DFT results

r2SCAN+SOC run on B11 TiAu [P4/nmm], (100) surface, 6.6 Å film finished: surface energy γ = 2.04 J m-2
DFT-PBEsol run on SrLa2 [P-3m1], (10-11) surface, 12.4 Å film finished: surface energy γ = 0.65 J m-2
DFT-PBEsol run on Ca2Mg3Y [P4/mmm], (110) surface, 10.8 Å film finished: surface energy γ = 0.76 J m-2
DFT-HSE06 run on ZrCoNiZn (110) surface [F-43m, #216], 8.5 Å thick layer (remark: doubtful: it includes the strain energy of another functional's geometry) finished: surface energy γ = 1.83 J m-2
PBEsol+D3(BJ) run on B2PAs (110) surface [I-42d, #122], 9.8 Å thick layer (remark: doubtful: it includes the strain energy of another functional's geometry) finished: surface energy γ = 2.39 J m-2
DFT-r2SCAN run on Ta4Mo3 (0001) surface [R-3m, #166], 6.5 Å thick layer finished: surface energy γ = 3.14 J m-2
SevenNet-0 (machine-learned potential) run on ScAg3Zn2 (10-10) surface [P6_3/mmc, #194], 3.9 Å thick layer finished: surface energy γ = 1.08 J m-2
DFT-r2SCAN run on HgIn2PbCl4 (010) surface [C2/m, #12], 8.7 Å thick layer finished: surface energy γ = 0.17 J m-2
HSE12s+SOC run on Sc3RhAu2 (101) surface [P4/mmm, #123], 9.4 Å thick layer (remark: doubtful: it includes the strain energy of another functional's geometry) finished: surface energy γ = 1.61 J m-2
r2SCAN+SOC run on Rh2Cu2Zn3 (0001) surface [R-3m, #166], 12.0 Å thick layer finished: surface energy γ = 1.54 J m-2
DFT-r2SCAN run on Sc4Au3Ge [R-3m], (10-10) surface, 6.8 Å film finished: surface energy γ = 1.25 J m-2
DFT-PBEsol run on ordered Cs0.5K0.5NaTe (11-20) surface [P-3m1, #164], 10.7 Å thick layer finished: surface energy γ = 0.30 J m-2
MS-B86bl run on Al2BAs3 (100) surface [Imm2, #44], 11.2 Å thick layer (remark: doubtful: it includes the strain energy of another functional's geometry) finished: surface energy γ = 0.64 J m-2
DFT-PBEsol run on ordered In0.25Al0.75P (010) surface [Cm, #8], 9.8 Å thick layer finished: surface energy γ = 0.81 J m-2
PET-OMat-S (machine-learned potential) run on Zr2N (001) surface [I4_1/amd, #141], 7.1 Å thick layer finished: surface energy γ = 1.58 J m-2
DFT-HSE06 run on PdNi2Al3 (110) surface [P4/mmm, #123], 8.2 Å thick layer (remark: doubtful: it includes the strain energy of another functional's geometry) finished: surface energy γ = 1.58 J m-2
DFT-HSE06 run on YCoRuGe2 (100) surface [I-4m2, #119], 10.1 Å thick layer (remark: doubtful: it includes the strain energy of another functional's geometry) finished: surface energy γ = 2.09 J m-2
DFT (LDA) run on FeCoGaSi (110) surface [F-43m, #216], 7.9 Å thick layer (remark: doubtful: it includes the strain energy of another functional's geometry) finished: surface energy γ = 1.87 J m-2
DFT-PBEsol run on RbMoPO5Cl (100) surface [P4/nmm, #129], 6.5 Å thick layer finished: surface energy γ = 0.16 J m-2
PET-OMat-S (machine-learned potential) run on TaNiGe (010) surface [Pnma, #62], 7.5 Å thick layer finished: surface energy γ = 2.18 J m-2
DFT-r2SCAN run on W3Mo3Al2 [R32], (10-10) surface, 8.1 Å film finished: surface energy γ = 3.13 J m-2
PBEsol+SOC run on AmP [Fm-3m], (001) surface, 14.0 Å film finished: surface energy γ = 0.98 J m-2
DFT-HSE06 run on YSc2PtGa3Ge2 (010) surface [Amm2, #38], 11.9 Å thick layer (remark: doubtful: it includes the strain energy of another functional's geometry) finished: surface energy γ = 0.86 J m-2
r2SCAN+SOC run on TiVW (100) surface [P4/nmm, #129], 9.3 Å thick layer (remark: doubtful: it includes the strain energy of another functional's geometry) finished: surface energy γ = 2.63 J m-2